DFT results

formula	space group	system	method	carbon-13 contact hyperfine coupling [MHz]	b(¹³C) (where A∥ = a + 2b) [MHz]	local spin population from Voronoi analysis [electrons]	PAW-sphere s spin population of the atom [electrons]	net p-electron spin within the atom's projector augmented-wave sphere [electrons]
4H-carborundum	-	V_C center, 4H polytype, charge -1, spin 1/2, on the quasi-cubic site of C, about Cs symmetry, nucleus: C with 4 Si at 1.88 to 1.89 Å, 4.79 Å from the atom with the most spin, mean of 2 alike	HSE06	7.00	1.17	0.012	0.001	0.006
C	Fd-3m	F on C's site, charge -2, spin 1/2, about Cs symmetry, nucleus: C with 4 C at 1.53 to 1.55 Å, 2.33 Å from the atom with the most spin, mean of 2 alike	HSE06	32.4	3.17	0.027	0.005	0.014